Computed values

compound  space group  functional  remark  mean electron effective mass [electron masses]
KIrSe2  R3m  BLYP  -  0.37
ZrCoAs  F-43m  hybrid DFT (HSE06)  doubtful  1.74
Li3Zr3PdPt2Ga3  Imm2  DFT (r2SCAN)  doubtful  1.52
silver metaborate (AgBO2)  I-42d  DFT (r2SCAN)  -  0.48
HgCd4S2Se3  R3m  DFT (r2SCAN)  -  0.08
Cs2HgGeSe4  I-42m  DFT (r2SCAN)  doubtful  0.53
ScIn2AlN4  C2/m  DFT (r2SCAN)  -  0.20
KInMoWO8  P3m1  rMS-RPBEl  doubtful  3.04